Task: estimate the PET-OMat-S (machine-learned potential) result for HfTiGe (R3m).
Answer: mean atomic volume 20.0 Å3/atom

Q: What does DFT-LDA give for trigonal TaSiC2 (P3m1, No. 156)?
A: The mean atomic volume is 11.9 Å3/atom.

Task: estimate the DFT-LDA result for antifluorite Li2Te (Fm-3m).
Answer: VRH shear modulus G 19.92 GPa, Hill Young's modulus E_H 48.81 GPa, elastic stiffness constant C11 51.25 GPa, elastic stiffness constant C12 18.73 GPa, elastic stiffness constant C44 22.82 GPa and ν (Hill average) 0.225

Task: estimate the DFT-LDA result for cubic InCu2Sc (Fm-3m, No. 225) (at the lattice parameters of TiCu2In).
Answer: elastic stiffness constant C44 107.8 GPa, ν (Hill average) 0.319, polycrystalline longitudinal sound velocity 5.575 km s⁻¹, speed of sound (shear waves, polycrystal) 2.874 km s⁻¹ and Θ_D (elastic) 395.8 K

Task: estimate the GGA-PBEsol result for marcasite iron disulfide.
Answer: hole effective mass (harmonic mean over directions) 0.762 mₑ

Q: What does PET-OMAD-S (machine-learned potential) give for wurtzite mercury sulfide?
A: The E_f is -0.19 eV/atom.
In the lab, HgS (phase not stated) shows a formation enthalpy of -58.2 kJ/mol, or -0.302 eV/atom (298 K).

Q: What does HSE06@PBE give for rhombohedral calcium metasilicate (R-3c, No. 167) (at the lattice parameters of CaCO3)?
A: The calculated bandgap is 5.52 eV.

Q: What does DFT-LDA give for aluminum antimonide (uniaxial strain ∥ [111]: +2.25%)?
A: The hole effective mass (harmonic mean over directions) is 0.161 mₑ.
Experiment gives unstrained AlSb (F-43m) a hole mass of 0.4 m_e.